The 121Sb Mössbauer effect in monoclinic PrSbO₄ in P2₁/c was studied in r²SCAN, where its isomer shift against InSb (Sb) equals 8.06 mm/s, its quadrupole coupling (Sb) equals -3.24 mm/s, its field gradient Vzz (Sb) equals 7.39 ×10²¹ V/m² and its field gradient's asymmetry (Sb) equals 0.15.
The 121Sb Mössbauer spectrum of Sr2Rh4Bi3Sb in P-4m2 was studied in r²SCAN, where its isomer shift against InSb (Sb) equals 1.02 mm/s, its quadrupole coupling (Sb) equals 6.45 mm/s, its field gradient Vzz (Sb) equals -14.7 ×10²¹ V/m² and its field gradient's asymmetry (Sb) equals 0.00.
The 121Sb Mössbauer effect in tetragonal HfPt₅Sb in P4/mmm was studied in r²SCAN, where its isomer shift against InSb (Sb) equals 1.88 mm/s, its quadrupole coupling (Sb) equals 0.37 mm/s, its field gradient Vzz (Sb) equals -0.85 ×10²¹ V/m² and its field gradient's asymmetry (Sb) equals 0.00.
Within r²SCAN, the 121Sb Mössbauer effect in triclinic Au₈InSb₂ in P1̄ is found to have an isomer shift against InSb (Sb) of -2.37 mm/s, a quadrupole coupling (Sb) of 2.96 mm/s, a field gradient Vzz (Sb) of -6.76 ×10²¹ V/m² and a field gradient's asymmetry (Sb) of 0.29.
The 121Sb Mössbauer effect in monoclinic Na₂TiSb₂S₆ in C2/m was studied in r²SCAN, where its isomer shift against InSb (Sb) equals -7.82 mm/s, its quadrupole coupling (Sb) equals -1.74 mm/s, its field gradient Vzz (Sb) equals 3.96 ×10²¹ V/m² and its field gradient's asymmetry (Sb) equals 0.18.
The 121Sb Mössbauer effect in monoclinic ZnSb in P2₁/c was studied in r2SCAN+rVV10, where its isomer shift against InSb (Sb) equals 0.07 mm/s, its quadrupole coupling (Sb) equals -12.38 mm/s, its field gradient Vzz (Sb) equals 28.2 ×10²¹ V/m² and its field gradient's asymmetry (Sb) equals 0.58.
Within r2SCAN+rVV10, the 121Sb Mössbauer effect in orthorhombic Na₃BaYb₂BiSb₂ in Amm2 is found to have an isomer shift against InSb (Sb) of 1.41 mm/s, a quadrupole coupling (Sb) of 1.30 mm/s, a field gradient Vzz (Sb) of -2.95 ×10²¹ V/m² and a field gradient's asymmetry (Sb) of 0.21.
The 121Sb Mössbauer spectrum of Ca5GeSb2 in Pnma was studied in r2SCAN+rVV10, where its isomer shift against InSb (Sb) equals 1.48 mm/s, its quadrupole coupling (Sb) equals -2.09 mm/s, its field gradient Vzz (Sb) equals 4.77 ×10²¹ V/m² and its field gradient's asymmetry (Sb) equals 0.68.